{"formula": "Fe4Pt", "sg": "No. 139", "xc": "r2SCAN", "density of electronic states g(E) within roughly 0.2 eV on either side of the Fermi level [states/eV per atom]": 0.666, "spin polarisation near the Fermi level [%]": -61.30, "highest spin magnetic moment among all atomic sites [μ_B]": 3.098}
{"formula": "PbSi2Ge3", "sg": "P3m1", "case": "+1.5% biaxial strain in the (0001) plane", "xc": "PBE", "density of electronic states g(E) within roughly 0.2 eV on either side of the Fermi level [states/eV per atom]": 0.133, "strain energy per atom [meV per atom]": 4.013, "average of the two in-plane principal stresses (tension taken as positive) [GPa]": 1.623}
{"formula": "ordered AgGaS0.5Se1.5", "sg": "No. 156", "xc": "PBE+D3(BJ)", "density of electronic states g(E) within roughly 0.2 eV on either side of the Fermi level [states/eV per atom]": 0.667}
{"formula": "TaWMoRu", "sg": "No. 216", "case": "+3% biaxial strain in the (001) plane", "xc": "PBE", "density of electronic states g(E) within roughly 0.2 eV on either side of the Fermi level [states/eV per atom]": 0.868, "average Fermi velocity [10⁵ m/s]": 3.454, "strain energy per atom [meV per atom]": 39.87, "average of the two in-plane principal stresses (tension taken as positive) [GPa]": 12.68}
{"formula": "Ba2BiTaO6", "sg": "No. 123", "xc": "PBEsol", "density of electronic states g(E) within roughly 0.2 eV on either side of the Fermi level [states/eV per atom]": 0.104}
{"formula": "W2O5", "sg": "Cmmm", "xc": "optB88-vdW", "density of electronic states g(E) within roughly 0.2 eV on either side of the Fermi level [states/eV per atom]": 0.259}
{"formula": "HfZr2Nb2N5", "sg": "I4mm", "case": "at 20 GPa", "xc": "PBEsol", "density of electronic states g(E) within roughly 0.2 eV on either side of the Fermi level [states/eV per atom]": 0.316}
{"formula": "Ta2NbMoC4", "sg": "No. 160", "xc": "rev-vdW-DF2", "density of electronic states g(E) within roughly 0.2 eV on either side of the Fermi level [states/eV per atom]": 0.399}
{"formula": "NiAl3", "sg": "No. 166", "case": "+0.75% biaxial strain in the (0001) plane", "xc": "PBEsol", "density of electronic states g(E) within roughly 0.2 eV on either side of the Fermi level [states/eV per atom]": 0.317, "strain energy per atom [meV per atom]": 0.870, "average of the two in-plane principal stresses (tension taken as positive) [GPa]": 1.232}
{"formula": "HfTi2N3", "sg": "No. 164", "case": "-1.5% uniaxial strain along [0001]", "xc": "optB88-vdW", "density of electronic states g(E) within roughly 0.2 eV on either side of the Fermi level [states/eV per atom]": 0.360, "strain energy per atom [meV per atom]": 2.758, "tension-positive uniaxial stress [GPa]": -5.611}
{"formula": "Pb2HfNbO6", "sg": "P4/mmm", "xc": "PBE", "density of electronic states g(E) within roughly 0.2 eV on either side of the Fermi level [states/eV per atom]": 0.442}
{"formula": "ZrVSiGe", "sg": "No. 25", "xc": "revTPSS", "density of electronic states g(E) within roughly 0.2 eV on either side of the Fermi level [states/eV per atom]": 0.514}
{"formula": "Fe4Co3Ni", "sg": "Pmm2", "case": "+2% biaxial strain in the (010) plane, other dimensions held", "xc": "PBE", "density of electronic states g(E) within roughly 0.2 eV on either side of the Fermi level [states/eV per atom]": 1.019, "spin polarisation near the Fermi level [%]": -69.33, "highest spin magnetic moment among all atomic sites [μ_B]": 2.627}
{"formula": "KScPb2O6", "sg": "Amm2", "case": "at 12 GPa", "xc": "PW91", "density of electronic states g(E) within roughly 0.2 eV on either side of the Fermi level [states/eV per atom]": 0.043}
{"formula": "VPtTe4", "sg": "No. 10", "case": "at 4 GPa", "xc": "rev-vdW-DF2", "density of electronic states g(E) within roughly 0.2 eV on either side of the Fermi level [states/eV per atom]": 0.562, "spin polarisation near the Fermi level [%]": 41.44, "highest spin magnetic moment among all atomic sites [μ_B]": 1.495}
{"formula": "TiVCu2", "sg": "No. 25", "xc": "RPBE", "density of electronic states g(E) within roughly 0.2 eV on either side of the Fermi level [states/eV per atom]": 0.847, "average Fermi velocity [10⁵ m/s]": 3.084}
{"formula": "ScBiFe2O6", "sg": "R3", "xc": "LDA", "density of electronic states g(E) within roughly 0.2 eV on either side of the Fermi level [states/eV per atom]": 0.550, "spin polarisation near the Fermi level [%]": -78.51, "highest spin magnetic moment among all atomic sites [μ_B]": 3.367}
{"formula": "beta′-AgZn", "sg": "No. 221", "case": "+1% uniaxial strain along [111]", "xc": "PBE", "density of electronic states g(E) within roughly 0.2 eV on either side of the Fermi level [states/eV per atom]": 0.251, "average Fermi velocity [10⁵ m/s]": 14.03, "strain energy per atom [meV per atom]": 0.425, "tension-positive uniaxial stress [GPa]": 1.160}
{"formula": "Sr2ZrNbO6", "sg": "No. 123", "xc": "LDA", "density of electronic states g(E) within roughly 0.2 eV on either side of the Fermi level [states/eV per atom]": 0.223}
{"formula": "Nb6BC3", "sg": "No. 38", "xc": "r2SCAN+SOC", "density of electronic states g(E) within roughly 0.2 eV on either side of the Fermi level [states/eV per atom]": 0.397}
{"formula": "ordered PdGe0.4Si0.6", "sg": "No. 12", "case": "at 4 GPa", "xc": "LDA", "remark": "doubtful: the average over energy may be far from the value at the Fermi level itself, and can even change the other way", "density of electronic states g(E) within roughly 0.2 eV on either side of the Fermi level [states/eV per atom]": 0.323}
{"formula": "ordered Sn2.5Ge0.5C2", "sg": "No. 160", "case": "at 20 GPa", "xc": "LDA", "density of electronic states g(E) within roughly 0.2 eV on either side of the Fermi level [states/eV per atom]": 0.131}
{"formula": "Pt2CuAl6", "sg": "No. 164", "xc": "LDA", "density of electronic states g(E) within roughly 0.2 eV on either side of the Fermi level [states/eV per atom]": 0.341}
{"formula": "A15 Nb3Al", "sg": "Pm-3n", "xc": "r2SCAN", "density of electronic states g(E) within roughly 0.2 eV on either side of the Fermi level [states/eV per atom]": 1.485}